Calculated properties

ErIrSn [P-62m, no. 189] was studied in r²SCAN, where its volume equals 20.6 Å³ per atom. Within r²SCAN, KCN4HO5 [Cc] is found to have a volume of 12.2 Å³ per atom. FeMnV3 [C2/m, no. 12] was studied in r²SCAN, where its volume equals 12.2 Å³ per atom. IrNi2 [P-3m1, no. 164] was studied in r²SCAN, where its volume equals 12.2 Å³ per atom. ZrNbW14 [Cmmm] was studied in r²SCAN, where its volume equals 16.3 Å³ per atom. Cl4HIr [C2/c, no. 15] was studied in r²SCAN+rVV10, where its volume equals 22.9 Å³ per atom. FePtSn2Ta2 [I-42d, no. 122] was studied in r²SCAN, where its volume equals 18.8 Å³ per atom. ScZr [Pnma, no. 62] was studied in r²SCAN, where its volume equals 23.9 Å³ per atom.